Computed values

formula & symmetry & system & functional & result \\
\hline
Al8P5Sb3 & Pm & +2.25% biaxial strain in the (010) plane, other dimensions held & r²SCAN & wavenumber of the lowest-lying optical phonon at the Brillouin zone centre (negative if imaginary) 53.09 cm^-1 \\
Ru$_2$Ir$_3$Ag & P4/mmm & - & r²SCAN & DOS within ~0.2 eV of E$_F$ 0.804 states/eV per atom \\
Zr3P4 & R-3m & - & GGA-PBEsol & computed electronic band gap 0.00 eV \\
IrPt3Rh4 & R-3m & at 3 GPa & HSE03 & DOS within ~0.2 eV of E$_F$ 1.238 states/eV per atom \\
Ti2CP & P63/mmc & - & GGA-PBEsol & computed electronic band gap 0.00 eV \\
Si$_4$Ge$_3$Sn & R3m & - & PET-OMat-S (machine-learned potential) & formation enthalpy 0.08 eV atom⁻¹ \\
HfMo$_5$ & P4/mmm & - & PET-OMat-S (machine-learned potential) & average volume per atom 16.5 Å^3/atom \\
CaPdGa2Si & Imm2 & - & PET-OMat-S (machine-learned potential) & average volume per atom 18.7 Å^3/atom \\